Calculated properties

ωB97X-D3(BJ) run on SiF₄ + CH₃CH(CH₃)OH → SiF₃OCH(CH₃)₂ + HF (gas-phase protonolysis) finished: length of the new silicon–oxygen bond in the first reaction product = 1.60 Å, Si-O Mayer BO (bond formed, product 1) = 1.31, Hirshfeld charge q(Si) in the first product = 0.62 e, d(H–F) of the new bond in the second product = 0.93 Å, MBO(H–F) for the new bond in the second product = 0.97
B3LYP-D4/C-PCM run on third intermediate in the aqueous cleavage of the Si-O bond of Si(OH)2F-OH by acid hydrolysis with H3O⁺, 3 further explicit waters, etchant at 1 mol/L, associative path; at this point: adduct finished: length of the Si–O bond to the leaving group = 1.898 Å